First-principles data

r²SCAN gives CsPdTc2O8 (cesium palladium technetium oxide) in #12 a Js of 0.053 T.
r²SCAN predicts that La3Ge2 (lanthanum germanide) in #127 has a Js of 0.064 T and a P(EF) of 27 %.
r2SCAN+U gives Fr2KCrF6 (francium potassium chromium fluoride) in #225 a Js of 0.19 T.
r²SCAN predicts that Cs2PaMo3O12 (cesium protactinium molybdenum oxide) in #166 has a Js of 0.039 T and a P(EF) of 85 %.
r²SCAN gives the Co-Ni-Pd compound CoNi2Pd in #123 a Js of 0.90 T and a P(EF) of -65 %.
r²SCAN predicts that BaCa2AgF8 (barium calcium silver fluoride) in #2 has a Js of 0.064 T.
r²SCAN predicts that Ag5F8 (silver fluoride) in #12 has a Js of 0.058 T and a P(EF) of -100 %.
r²SCAN gives the Fe-Ni compound Fe13Ni3 in #38 a Js of 2.41 T and a P(EF) of -60 %.
r2SCAN+U predicts that Ba3Sr5Cu4Co4O24 in Cm has a Js of 0.030 T and a P(EF) of -44 %.
r2SCAN+rVV10 gives FeTa4Se4 (iron tantalum selenide) in #55 a Js of 0.044 T and a P(EF) of 43 %.
r2SCAN+rVV10 predicts that the La-Ga-Bi compound La5GaBi2 in #55 has a Js of 0.13 T and a P(EF) of 4 %.
r²SCAN predicts that the Rh-Pd-Ag compound RhPd8Ag2 in #12 has a Js of 0.28 T and a P(EF) of -66 %.